Calculated properties

According to HSE06 on r²SCAN+rVV10 geometries, perovskite SrTiO3 with 1 Na for Sr and 1 Ta for Ti in 8 formula units (one quasi-random cell, stress-free) (remark: not checked against measurements) has a ΔE vs. 0.875 SrTiO3 (perovskite) + 0.125 NaTaO3 (perovskite) of 31.6 meV per formula unit.